## layered hexagonal GaN alloyed with Sc (8.33% of the cation sublattice), flat layers imposed, film constrained in plane to the (0001) net of the wurtzite phase, equibiaxial strain -3%, alloy modeled by one Ga$_{44}$Sc$_{4}$N$_{48}$ SQS
HSE06 on r2SCAN+rVV10 geometries results
remark: this method missed its lab check
calculated band gap (counting any defect levels): 2.96 eV

## the gas-phase dissociative ionization e⁻ + ScCl2(SMe) → ScCl(SMe) + Cl⁺ + 2 e⁻
PBE0-D3(BJ)//ωB97X-D3(BJ) results
remark: not checked against measurements
thermochemical threshold energy at 0 K: 18.27 eV

## reaction Si$_{3}$H$_{8}$(g) + e⁻ → Si$_{2}$H$_{5}$(g) + SiH$_{3}$⁺(g) + 2e⁻
B2GP-PLYP-D3(BJ)//ωB97X-D3(BJ) results
remark: not checked against measurements
thermochemical threshold energy at 0 K: 11.17 eV

## amorphous In-Ga-Zn oxide (In:Ga:Zn = 5:1:3), O atom (bonded to 4 In; 2.37 Å from the defect) at interstitial H (charge +1; as a hydroxyl; nearest metals Zn at 2.4 Å, In at 2.5 Å, In at 2.8 Å, In at 3.0 Å and In at 3.1 Å)
HSE06 on r2SCAN geometries results
remark: such values missed their lab check; a learned potential made the glass
quadrupole coupling C_Q of ¹⁷O: -2.55 MHz

## reaction Ir(EtCp)(cod)* → Ir(cyclo[CCH2CH2CHCHCH2CH2CH])(EtCp)* + H* on Si-terminated IrSi(011) (axes b < a < c), cod: 1,5-cyclooctadiene
rev-vdW-DF2 results
remark: this method puts whole depositions too far uphill
reaction energy (each species adsorbed separately): -0.75 eV

## gas-phase electron-impact dissociative ionization e + Mo(CO)3(PF3) → Mo(CO)2(PF3)⁺ + CO + 2e
ωB97M-V//ωB97X-D3(BJ) results
remark: not checked against measurements; far from the other functionals
thermochemical threshold energy at 0 K: 9.24 eV

## surface step CH$_{3}$CH$_{2}$OH* + Cl* → CH$_{3}$CH$_{2}$O* + HCl* on the (111) face of nickel
r2SCAN+rVV10//rev-vdW-DF2 results
remark: the same calculation in rev-vdW-DF2 missed its lab check
activation barrier from the separately adsorbed reactants: 1.40 eV

## an isolated pair of neutral I and Ir atoms, lowest electronic state found, relative to the separate atoms
scalar-relativistic ωB97M-V results
remark: not checked against measurements; lacks spin-orbit coupling, which matters here
interaction energy (1.2 Å apart): 135.7 eV
interaction energy (1.3 Å apart): 87.39 eV
interaction energy (1.4 Å apart): 55.27 eV
interaction energy (1.5 Å apart): 34.46 eV
interaction energy (1.6 Å apart): 20.91 eV
interaction energy (1.8 Å apart): 6.341 eV

## gaseous YCl3(OMe2), name: trichloro(dimethyl ether)yttrium
ωB97M-V without VV10//ωB97X-D3(BJ) results
remark: not checked against measurements
mean static electronic polarizability: 16.3 Å³

## bare bixbyite In2O3(111), surface In atom (bonded to 5 O, and to Cl of the adsorbate; 1.0 Å below the adsorbate-free surface's top heavy atom; one of 2 alike) beside the adsorbed product of the step HfCl4 → HfCl3* + Cl*, coverage 0.56 per nm²
HSE06 ΔSCF on r2SCAN+rVV10 geometries results
remark: its lab check passed, but had no case like this; its calibration, in a metal, may not carry over; the product may have lower forms
core-level In 3d5/2 binding energy (from the vacuum level of the adsorbate-free surface, calibrated to one measured line): 449.47 eV

## RuAl(110) bearing 1.0 Cl per nm² on the terrace, etch step *Al + *Cl → AlCl(g) (the Al is an adatom, and takes Cl from the terrace), 1.00 nm² supercell
rev-vdW-DF2//r2SCAN+rVV10 results
remark: not checked against measurements; its electronic state is in doubt; r2SCAN+rVV10's magnetism here may be an artefact
activation barrier: 0.42 eV
reverse barrier (from the adsorbed products): 0.65 eV
overall barrier (largest rise from any state to a later one, desorption included): 2.99 eV

## gas-phase dissociative ionization e⁻ + GaF3(NCMe) → GaF3⁺ + MeCN + 2 e⁻, NCMe: acetonitrile
ωB97M-V//ωB97X-D3(BJ) results
remark: not checked against measurements
thermochemical threshold energy at 0 K: 14.98 eV

## lone Ru adatom at a B step of Ru(0001) whose edge carries W in every third site, the step having a triangular microfacet
RPBE results
remark: the same calculation in r2SCAN+rVV10 missed its lab check on barriers; the added element's arrangement is assumed
hopping barrier on the upper terrace: 0.674 eV
hopping barrier along the step's foot: 0.712 eV
barrier for descending the step by a hop, from its upper edge: 0.588 eV
Ehrlich-Schwoebel barrier by a hop (descent saddle less terrace saddle): -0.165 eV
barrier for descending the step by exchange, from its upper edge: 0.868 eV
Ehrlich-Schwoebel barrier by exchange (descent saddle less terrace saddle): 0.115 eV

## MeOH adsorbed on GaN(0001), with OH on three in four of the top Ga atoms and H2O on the rest, adsorbed without dissociation, 0.95/nm²
r2SCAN+rVV10 results
remark: the slab has an unscreened polarization field; the surface is metastable, as it has a lower form
shortest hydrogen bond (O-H···O, from the adsorbate's H to the acceptor): 1.56 Å
largest change in O-H bond length on adsorption: 0.049 Å
largest change in C-O bond length on adsorption: 0.003 Å
largest change in C-H bond length on adsorption: -0.002 Å

## amorphous In-Zn oxide (In:Zn = 1:5), In atom (bonded to 5 O at 2.04 to 2.60 Å), defect-free, quenched sample 1
r2SCAN with semicore states results
remark: such values missed their lab check, which had only other elements; a learned potential made the glass
quadrupole coupling C_Q of ¹¹⁵In: 320 MHz

## non-crystalline InGaZnO$_{4}$, In atom (neighbours O at 2.06, 2.07, 2.11 and 2.64 Å; nearest metal Ga at 3.28 Å; 1.91 Å from the defect) with the most spin in its sphere at an O vacancy (charge +1; the missing O was bonded to 2 In and 1 Ga; nearest metals In at 1.9 Å, In at 2.0 Å, Ga at 2.6 Å, Ga at 2.7 Å and In at 3.5 Å)
LAK on r2SCAN geometries results
remark: not checked against measurements; a learned potential made the glass; the isotropic part lacks core polarization
isotropic ¹¹⁵In hyperfine coupling: 2693 MHz
principal ¹¹⁵In hyperfine value (smallest in size): 2617 MHz
principal ¹¹⁵In hyperfine value (middle in size): 2618 MHz
principal ¹¹⁵In hyperfine value (largest in size): 2843 MHz

## hydroxylated (0001) surface of α-Al$_{2}$O$_{3}$ with a bridging OH density of 15.3 nm⁻², surface O atom (bonded to 2 Al, and to Al of the adsorbate; accepting an H bond from O; level with the adsorbate-free surface's top heavy atom) beside reacted AlMe (turned into CH4Al (with H from the slab, on O)), surface coverage 0.73 nm⁻²
r2SCAN ΔSCF on r2SCAN+rVV10 geometries results
remark: its lab check passed, but had no case like this; other products may be lower
core-level O 1s binding energy (from the vacuum level of the adsorbate-free surface, calibrated to one measured line): 534.15 eV
core-level O 1s binding-energy shift (relative to the substrate's own line): -0.09 eV
initial-state part of the O 1s shift (relative to the substrate's own line): -0.40 eV
final-state (screening) part of the O 1s shift (relative to the substrate's own line): 0.31 eV

## the aqueous cleavage of the Si-H bond of Si(BH3⁻)(SiH3)(OH)-H (a cluster model of silicon with boron) by OH⁻, 3 further explicit waters, etchant at 1 mol/L, associative path
PBE0-D3(BJ)/SMD//B3LYP-D4 results
remark: this method missed its lab check; continuum solvation is poor at so high a charge
Gibbs energy of the product complex relative to the separated reactants (25 °C): -51.8 kJ/mol

## low-cristobalite SiO$_{2}$ (101) facet terminated by single silanols at 4.9/nm², C atom (in C7H15N2, which has no bond to the surface; bonded to 3 H and C; one of 2 alike) of reacted N,N'-dimethyl-2,4-pentanediimine (enamine) (turned into C7H15N2 (with H from the slab, with no bond to the surface)), surface coverage 0.61 nm⁻²
PBEsol ΔSCF on r2SCAN+rVV10 geometries results
remark: its lab check passed, but had no case like this; other products may be lower
core-level C 1s binding energy (from the vacuum level of the adsorbate-free surface, calibrated to one measured line): 291.10 eV

## the aqueous reaction HCl + Ti(OH)2(OOH)(NHTi(OH)3) → TiCl(OH)2(OOH) + Ti(OH)3(NH2), undissociated molecules at 1 mol/L in pure water, no explicit solvent
LC-ωPBE-D3(BJ)/SMD//B3LYP-D4 results
remark: checked against only a few measurements
Gibbs energy of reaction at 25 °C: -78.3 kJ/mol

## (11$\bar{2}$7) twin in WC-type TaN
r2SCAN results
remark: not checked against measurements
work of separation: 4.18 J/m²

## gaseous BCl, name: boron monochloride
ωB97X-D3(BJ) results
zero-point energy: 0.053 eV
harmonic wavenumber: 858 cm-1

## amorphous In-Ga-Zn oxide (In:Ga:Zn = 2:3:1), O atom (bonded to 1 In and 2 Ga; 3.66 Å from the defect) at interstitial H (charge +1; as a hydroxyl; nearest metals Ga at 2.4 Å, In at 2.6 Å, In at 2.9 Å, Zn at 3.0 Å and Ga at 3.1 Å)
r2SCAN results
remark: such values missed their lab check; a learned potential made the glass; includes a lasting rearrangement of the glass
quadrupole coupling C_Q of ¹⁷O: 5.38 MHz
field-gradient asymmetry η: 0.05

## polar orthorhombic (Pca21) Hf0.5Zr0.5O2 with Dy on 12.5% of the cation sites and compensating vacancies on 3.12% of the O sites, stress-free, one quasi-random Hf14Zr14Dy4O62 cell, single domain, axis 1 the long one and 3 along the polarization as counted from fluorite
PBEsol results
remark: not checked against measurements
elastic constant C11: 320 GPa
elastic constant C22: 366 GPa
elastic constant C33: 369 GPa
elastic constant C23: 130 GPa
elastic constant C13: 114 GPa
elastic constant C12: 141 GPa